First-principles data

When the (101̄0) surface of 2H-carborundum (No. 186) (5.4 Å thick hydrogen-passivated film) is calculated with r²SCAN, the ionization energy is 5.25 eV.

We ran PBE+D4 on the (11-20) surface of InGaAsSb (P3m1) (4.4 Å film) and found that its ionization energy is 5.19 eV.

When a sheet of CaH2O2 (P-3m1) (2 layers) is calculated with HSE06@PBE, the ionization energy is 6.25 eV.

When a two-dimensional crystal of trigonal InGaSe₂ (No. 156) (number of layers: 3) is calculated with DFT-LDA (remark: doubtful), the ionization energy is 5.53 eV.

We ran r²SCAN on the (110) surface of cubic KSF (thickness t = 5.7 Å) and found that its ionization energy is 8.71 eV.

When the (100) surface of orthorhombic InGaAlAs₃ (No. 44) (thickness t = 8.2 Å) is calculated with PBE+D3, the ionization energy is 4.98 eV.

We ran r²SCAN on the (100) surface of monoclinic Zn₅S₃Te₂ (No. 5) (thickness t = 17.8 Å) and found that its ionization energy is 5.67 eV.

When the (001) surface of CsGaS₂-mC16 (No. 15) (thickness t = 11.0 Å) is calculated with HSE, the ionization energy is 5.94 eV.